Calculated properties

formula, space group, method, magnetic moment on the manganese atom [Bohr magnetons]
MnHf3Se8, R-3m, r2SCAN+rVV10, 3.41